First-principles data

| Compound | Space group | Case | Method | Result |
|---|---|---|---|---|
| orthorhombic zirconium dioxide | Pca21 | ε_biax = +0.5% in the (010) plane | PET-OMat-S (machine-learned potential) | strain energy per atom 0.643 meV atom⁻¹; direction-averaged in-plane stress σ_ip (positive for tension) 1.733 GPa |
| rhombohedral Zr5Si | R32 | with the lattice vectors of Ti5Si | OFR2 | electronic density of states near the Fermi level (within about 0.2 eV) 0.823 states/eV per atom |